First-principles data

| formula | space group | case | method | remark | result |
|---|---|---|---|---|---|
| Cs₂TeO₄ (caesium tellurate) | #139 | - | r2SCAN meta-GGA | - | a 4.052 Å; unit-cell parameter c 15.55 Å; density 5.947 g/cm³; ⟨dNN⟩ 2.209 Å; mean separation ⟨d⟩ between tellurium and its 6 closest neighbors 1.967 Å |
| Pd₃Se | #63 | (110) facet, 13.6 Å film | HISS | - | work function φ 5.2 eV |
| Ca2BiF | P21/c | (001) surface, 6.9 Å film | HSE06 hybrid DFT | - | surface energy γ 0.4 J/m2 |
| Nb₇TaN₁₂ | #6 | - | HISS | doubtful: it includes the strain energy of another functional's geometry | energy relative to the composition-weighted average of Ta₂N₃ and Nb₂N₃ in their Pnma forms 1.673 meV/atom |
| ScSb₅Se₃Te₆ | #1 | neutral scandium on the antimony site (Sc_Sb) (site 2 of 5), 30-atom cell | r2SCAN+D3(BJ) | - | mean radial shift ⟨Δr⟩ of the defect's first neighbours (negative if inward) -0.156 Å; largest displacement of a host atom 0.310 Å |
| Zr4SnC2Sb | Amm2 | - | r2SCAN meta-GGA | - | V/N 18 A^3/atom |
| SnSSe | #6 | iodine-for-sulfur substitution (I_S) (site 2 of 4), 12.5% I | r2SCAN+D3(BJ) | - | a 6.532 Å; lattice parameter b 3.779 Å; unit-cell parameter c 12.50 Å; avg. dopant–NN distance (3 neighbors) 3.030 Å; volume change per atom 4.308 % |
| ZnPdMg₃ | - | slab cut parallel to the (110) plane, about 9 Å thick (on the ordered crystal's own axes) | HSE06 hybrid DFT | - | DOS within ~0.2 eV of EF 0.318 states/eV per atom |
| SnAuAs | #5 | (100) facet, 6.7 Å film | r2SCAN meta-GGA | - | surface energy γ 0.4 J/m2 |
| Al₄Ga₃AuBa₂ | #115 | neutral aluminum on the gallium site (Al_Ga) (5-fold site), 30-atom cell, from the pure elements | PET-OMat-S (machine-learned potential) | - | formation energy 0.4 eV |
| BiRuSb | #14 | (010) facet, 6.8 Å film | SCAN+rVV10 | - | electron affinity (EA) 4.7 eV |
| InAgAu₂Y₃Mg₂ | #38 | (110) facet, 5.8 Å film | r2SCAN+D3(BJ)-ATM+SOC | doubtful: it includes the strain energy of another functional's geometry | surface energy γ 1.4 J/m2 |
| Ga₂Mg₄N | #141 | neutral nitrogen self-interstitial (Nᵢ), 28-atom cell | DFT-LDA | - | DOS within ~0.4 eV of EF 0.196 states/eV per atom |
| CoSe (cobalt monoselenide) | #164 | phosphorus-for-selenium substitution (P_Se), 1 in 18 | MGGAC | - | DOS within ~0.4 eV of EF 0.937 states/eV per atom |
| Ag₃Br₂Cl₂ | #2 | - | r2SCAN meta-GGA | - | V/N 25 A^3/atom |
| TmSb | Fm-3m | - | HSE06 hybrid DFT | - | calculated energy band gap 0.0 eV |
| Y5Ge3 | P63/mcm | K substituting for Y (8-fold site), 1 in 20 | DFT (PBEsol) | - | substitutional energy 2.4 eV |
| CaRuCuSi2 | I-4m2 | - | DFT-LDA | doubtful: it includes the strain energy of another functional's geometry | formation enthalpy -0.5 eV/atom |
| Ni₂ZrMg | #38 | (010) facet, 10.1 Å film | SevenNet-0 (machine-learned potential) | - | surface energy γ 1.6 J/m2 |
| Nb₂CSe₂ | #164 | atomically thin sheet, 2 layers | PBEsol+DMFT | - | max. long-lived d moment (PM state) 0.000 μB; largest equal-time local magnetic moment of any d shell 1.671 μB; mass enhancement m*/m 1.056 |
| Hf2GaBi3 | P-4m2 | neutral O interstitial, 24-atom cell | r2SCAN+D3(BJ)-ATM | - | DOS within ~0.4 eV of EF 0.409 states/eV per atom |
| ZnBaSe₂ | #62 | (001) facet, 15.2 Å film | DFT (PBEsol) | - | surface energy γ 0.5 J/m2 |
| SnZn₂Ag₄SiO₈ | #1 | - | HSE06 hybrid DFT | - | V/N 14 A^3/atom |
| NiPt₂Ti₂ZrGe₃ | #8 | - | r2SCAN meta-GGA | - | directionally averaged hole effective mass (harmonic mean) 0.602 m₀; energy relative to the composition-weighted average of Ti₃Pt₂NiGe₃ and Zr₃Pt₂NiGe₃ in their Imm2 forms 14.87 meV/atom |